{"formula": "TaRuCu₃Pt", "sg": "R3m, rhombohedral", "xc": "r2SCAN", "remark": "doubtful: the cell and its end members may not have kept one structure", "energy of mixing from TaRuCu4 and TaRuPt4 in the F-43m structure [meV/atom]": -42.16}